crystal & case & theory & remark & mean length of the stretching bonds [Å] \\
\hline
α-cristobalite SiO2(101) with 4.9 single silanols per nm² & band of the O-H stretch of weakly hydrogen-bonded OH bonded to Si (the higher in wavenumber of 2 such; one mode per cell) at the reacting site after the step O-Hf(C5H5)(OH)2* + H2O → O-Hf(OH)3* + CpH (earlier: HfCp(NMe2)3 binds at O-H and loses NMe2 as HNMe2, then H2O replaces the grafted group's NMe2 with OH, releasing HNMe2 (twice)), 1.6 nm² cell & rev-vdW-DF2 & the product may have lower forms & 0.976 \\